DFT results

aqueous cleavage of the Ga-O bond of Ga(OH)2(H2O)-OIn(OH)2(H2O) (a cluster model of an oxide of In, Ga, Zn or Sn, such as IGZO or ITO) by oxalic acid, 3 additional explicit H₂O, etchant at 1 mol L⁻¹, path starting with binding of the new group at the metal center by ωB97M-V/SMD//B3LYP-D4 (remark: this method missed its lab check; the metal has fewer neighbors than in many solids, so may react far more easily than its film; the metal may hold too few waters; ωB97M-V's barriers on metals are below measured ones; forms with a further bridge, which can be much lower, were left out) → gas-phase electronic contribution to ΔG‡ at 25 °C 36.3 kJ mol⁻¹, ΔΔG‡_solv (continuum model, 25 °C) 32.5 kJ mol⁻¹, ZPE part of the Gibbs barrier (25 °C) -12.2 kJ mol⁻¹, thermal enthalpy contribution to the Gibbs free energy of activation at 25 °C 1.5 kJ mol⁻¹, activation entropy term −TΔS‡ at 25 °C -3.6 kJ mol⁻¹
the aqueous cleavage of the Si-N bond of SiF3-N(SiH3)2 (a cluster model of silicon nitride) by OH⁻, 4 further explicit waters, etchant at 1 mol/L, associative path by LC-ωPBE-D3(BJ)/SMD//B3LYP-D4 (remark: this method missed its lab check; ωB97M-V's Si-N barriers are far below those from measured etch rates) → overall free-energy barrier ΔG‡ (25 °C, largest climb from the reactants or any earlier minimum) 76.7 kJ mol⁻¹, log10 of the per-bond transition state theory rate in s⁻¹ at 25 °C in 1 M etchant -0.6
a single Rh adatom on monolayer 1T-PtSe2 by DFT-PBEsol (remark: the same calculation in r2SCAN+rVV10 missed its lab check on metal adatoms) → adatom adsorption energy E_ads (gas-phase atom as zero, negative if bound) -3.863 eV
Zn4SeS3 [P-43m, No. 215], barium-for-zinc substitution, chemically ordered alloy by DD-RSH-CAM → nearest-neighbor Ba-S distance (charge state +1) 2.86 Å, Δr(Ba) from the lattice site, q = +1 0.58 Å, nearest-neighbor Ba-S distance (charge state 0) 2.84 Å, Δr(Ba) from the lattice site, q = 0 0.29 Å
amorphous Ga2O3, Ga atom (bonded to 4 O; 2.43 Å from the defect) at interstitial H (charge +1; as a hydroxyl; nearest metals Ga at 2.4 Å, Ga at 2.5 Å, Ga at 3.0 Å, Ga at 3.1 Å and Ga at 3.2 Å) by DFT-r2SCAN (remark: not checked against measurements; a learned potential made the glass; without the cell's charged background, about 0.2 eV higher per unit of positive charge; with the core hole its sign may differ) → Ga 1s XPS binding energy shift (initial-state approximation) referenced to the mean of all Ga sites in the defect-free film 0.49 eV, initial-state contribution to the Ga 1s binding energy shift, referenced to the same atom with no defect present 0.58 eV
ordinary Al–O bond near the interface between the Al2O3 film and the Ge(001) surface, 0.9 Å into the amorphous Al2O3 from interface 1, the upper (001) face of Ge against Al2O3, total charge 0, reaction: Al-O + H2O → Al-OH + H-O by DFT-r2SCAN (remark: one path at one site in one model; an end point may not be fully relaxed; the path dips below its start; not checked against measurements) → relative energy of the initial state (zero: separated neutral site and H2O gas molecule) -0.38 eV
ferroelectric orthorhombic HfO2, fluorine–scandium complex (F_O–Sc_Hf), charge -1, spin 1/2, on the O site with 3 Hf at a mean 2.10 Å, about C1 symmetry, nucleus: Hf with 7 O at 2.06 to 2.25 Å, 3.44 Å from the atom with the most spin by DD-PBE0 on HSE06 geometries (remark: this charge is never the stable one; the electron may be partly the host's own) → spin-up minus spin-down electron count in the atom's Voronoi cell 0.063 electrons
hydroxylated anatase TiO2(001), with 4.7 terminal OH per nm², C atom (bonded to 2 H, O and C) of intact adsorbed BuOH, coverage 0.78 per nm² by PBEsol ΔSCF on r²SCAN+rVV10 geometries (remark: not checked against measurements; the real surface's full reconstruction is left out) → core-level C 1s binding-energy shift (relative to C bonded to 2 H, O and C in gaseous BuOH) -0.09 eV
NH2/H-terminated AlN(10-10) (one NH2 on each surface Al, one H on each surface N), loss peak (mostly the scissor of NH2 bonded to Hf) in the infrared difference spectrum (after less before, reacting groups only, field normal to the surface, 20 cm-1 line width) of the step N-H* + N-Hf(NH2)3* → (N)2Hf(NH2)2* + NH3 (earlier: HfCl4 binds at N-H and loses Cl as HCl, then NH3 replaces the grafted group's Cl with NH2, releasing HCl (three times)), 0.9 nm² supercell by r²SCAN+rVV10 (remark: not checked against measurements; the product may have lower forms) → IR intensity loss per cell (equivalent single line of the same peak height) 32 km/mol
a-InGaZnO4 cooled at a rate of 270 × 10¹² K/s, Zn atom (neighbours O at 1.91, 1.99 and 2.03 Å; H at 1.70 Å; nearest metal Zn at 2.87 Å; 1.7 Å from the defect) at an O vacancy holding one H (charge -1; as H on metal; the missing O was bonded to 1 In, 1 Ga and 2 Zn; nearest metals Ga at 1.7 Å, Zn at 1.9 Å, In at 2.1 Å, Zn at 2.2 Å and Zn at 3.4 Å) by HSE06 on r²SCAN geometries (remark: such values missed their lab check; a learned potential made the glass; metals trap two of the electrons, and in HSE06 such forms are almost never as stable as charge +1) → ⁶⁷Zn quadrupolar coupling constant C_Q 20.7 MHz, η (EFG) 0.56
adsorbate-free Si(100) with buckled Si-Si dimers in a p(2×2) arrangement, surface Si atom (bonded to 3 Si, and to Cl of the adsorbate; 0.4 Å below the adsorbate-free surface's top heavy atom) beside reacted MoO2Cl2 (split into ClMoO2 (on Si) and Cl (on Si)), areal coverage of 0.85 per square nanometer by r²SCAN ΔSCF on r²SCAN+rVV10 geometries (remark: its lab check passed, but had no case like this; other products may be lower) → binding energy Eb of the silicon 2p3/2 level with respect to the vacuum level of the surface without adsorbates (calibrated to one measured line) 105.07 eV, Si 2p3/2 binding energy shift relative to the substrate peak 0.82 eV, Si 2p3/2 core-level shift excluding final-state screening, relative to the same line of the substrate 0.60 eV, Si 2p3/2 final-state shift vs. the substrate line 0.22 eV
O3(ads) on clean Ru(10-10), coverage 1.09 × 10¹⁴ cm⁻², molecular state by r²SCAN+rVV10 (remark: this method missed its lab check; at best metastable, as a reacted form is lower in r2SCAN+rVV10) → E_ads (negative for stable adsorption) -4.20 eV
AlAs:Si (F-43m, [Si] = 1.4×10²¹ cm⁻³, 6.25% of the As sublattice), without spin-orbit coupling, periodic arrangement of neutral dopant atoms, undoped bulk r2SCAN cell dimensions by DFT-r2SCAN (remark: not checked against measurements) → depth of EF below the valence-band edge for rigid undoped-host bands with the same hole count 0.228 eV, Fermi-level density of states N(EF) for the same number of holes in rigid host bands 9e+21 per eV per cm³
Ru2Al3 [I4/mmm, No. 139], hafnium diffusion via vacancies, starting from an Hf_Ru–V_Ru pair, whose minimum-energy arrangement puts Hf on the Al sublattice by DFT-r2SCAN (remark: this method missed its lab check; an upper bound) → activation energy of diffusion at a fixed vacancy concentration 2.88 eV
amorphous In-Ga-Zn oxide (In:Ga:Zn = 4:1:1), O atom (bonded to 3 In at 2.06 to 2.11 Å), defect-free, quenched sample 5 by DFT-r2SCAN (remark: such values missed their lab check; a learned potential made the glass) → oxygen-17 quadrupolar coupling C_Q 5.41 MHz, η (EFG) 0.47
vacant O site in amorphous In–Si–Zn oxide (In:Si:Zn = 3:1:2) by DFT-r2SCAN (remark: a learned potential made the glass; not checked against measurements) → site-to-site standard deviation of the minimum single-hop vacancy migration barrier, q = +2 0.37 eV
reaction Pt(CH3)2(CO)2* → Pt(CH3)2(CO)* + CO* on Si-terminated PtSi(011) (axes b < a < c) precovered with 2.5 H per nm², 1.58 nm² surface supercell by RPBE//rev-vdW-DF2 (remark: only an estimate, as no saddle converged) → TS energy vs. gas-phase reactant 0.30 eV, change in apparent activation energy relative to the clean surface, both measured from the gas phase -0.12 eV
In3AlAs4 [P-43m, No. 215], tantalum-for-indium substitution, chemically ordered alloy by DD-RSH-CAM → full width at half maximum of the emission band at 300 K for electron capture at charge +2 0.19 eV
a-InGaZnO (In:Ga:Zn = 1:3:2), O atom (bonded to 2 In, 1 Ga and 1 Zn; 2.82 Å from the defect) at interstitial H (charge +1; as a hydroxyl; nearest metals Zn at 2.3 Å, In at 2.6 Å, Ga at 2.8 Å, Zn at 2.9 Å and Ga at 2.9 Å) by DFT-r2SCAN (remark: such values missed their lab check; a learned potential made the glass; includes a lasting rearrangement of the glass) → oxygen-17 quadrupolar coupling C_Q 3.01 MHz, η (EFG) 0.81
polar orthorhombic (Pca21) ZrO2 with Sn on 6.25% of the cation sites, epitaxially strained to the (001) plane of the polar phase at -2% biaxial strain, in its own lowest-energy orientation, single Zr30Sn2O64 SQS by DFT-PBEsol (remark: not checked against measurements) → energy difference from the polar Pca2_1 film, E − E_film(Pca2_1) -20.5 meV per formula unit
GaAs, beryllium–gallium complex (Be_Ga–Ga_As), charge -1, C3v symmetry, local vibrational mode: the 2nd highest of 2 by RPBE at r²SCAN's lattice (remark: may lie within the host's longitudinal optical band) → harmonic frequency calculated in the 64-atom host supercell with one k-point 293 cm^-1
8-formula-unit BaTiO3 perovskite supercell with 6 Sr substituted for Ba and 6 Hf for Ti, Cc structure, single quasi-random supercell, no applied stress, pseudo-cubic axes a, b, c from shortest to longest by PBEsol on r²SCAN+rVV10 geometries (remark: not checked against measurements) → average oxygen Born charge along a -2.87 e, ⟨Z*bb⟩ of O -2.87 e, average c-axis Born charge of oxygen -2.77 e
solid La(C11H20NO2)3 (C11H20NO2 has SMILES COCCN=C(C)C=C([O-])C(C)(C)C), hypothetical molecular crystal, P21/c, primitive cell containing 4 f.u., structure prototype: the Gd analog by r²SCAN-D4//rev-vdW-DF2 (remark: the same calculation in rev-vdW-DF2 missed its lab check on differences between like compounds) → static-lattice sublimation energy 145.6 kJ mol⁻¹, subl. enthalpy (298 K, ΔE_static − 2RT approximation) 140.6 kJ mol⁻¹, D4 dispersion correction to the static sublimation energy 110.9 kJ mol⁻¹
amorphous Ga-Zn oxide (Ga:Zn = 5:1), O atom (bonded to 3 Ga; to 3 Ga and 1 Zn without the defect; 3.48 Å from the defect) at interstitial H (charge -1; as a hydroxyl; nearest metals Zn at 2.2 Å, Ga at 2.6 Å, Ga at 2.7 Å, Ga at 2.8 Å and Ga at 2.9 Å) by DFT-r2SCAN (remark: not checked against measurements; a learned potential made the glass; metals trap two of the electrons; includes a lasting rearrangement of the glass; without the cell's charged background, about 0.2 eV higher per unit of positive charge; with the core hole its sign may differ) → O 1s XPS binding energy shift (initial-state approximation) referenced to the mean of all O sites in the defect-free film -0.91 eV, initial-state contribution to the O 1s binding energy shift, referenced to the same atom with no defect present -0.58 eV